Task: estimate the PBE+D3 result for the (11-20) surface of hexagonal La2O2S [P-3m1] (6.1 Å film).
Answer: calculated band gap 2.17 eV